crystal, method, result
"S-doped a-Ti0.50Si0.50/Si contact (wide sample 2, dopant on Si site 1 in the film, next to 2 Ti + 4 Si)", "r²SCAN (VASP, unrelaxed)", segregation energy with respect to a bulk site -1.45 eV; electron Schottky barrier shift ΔφBn -0.0107 eV
O on the Os(0001)-supported Mo monolayer with an interlayer of Rh, r²SCAN (our DFT code), oxygen adsorption energy (θ = 1/4 ML) -4.40 eV; incremental adsorption energy of O from 1/4 to 1/2 ML coverage -4.41 eV; adsorption energy E_ads of the O added between 1/2 and 1 ML -3.82 eV; change in surface work function upon adsorption of 1/4 ML -0.36 eV
"As hopping along Si²⁺-Si³⁺-O at a Si(111)/SiO2 interface, model A (entry 72: Si-Si 2.28 Å, Si-O-Si 149°) at -7.0% strain", PET-MAD (a learned potential), formation energy with the atom's chemical potential taken in crystalline Si 2.73 eV; energy after the jump minus energy before 1.46 eV
Σ3(111) grain boundary in Mo with O in hole 1 and S in hole 3 and its roomy atom taken out and O for its tight atom, PET-MAD (a learned potential), E_seg per defect -1.70 eV; grain-boundary energy γGB -2.07 J m-2; grain-boundary free volume 2.46 angstrom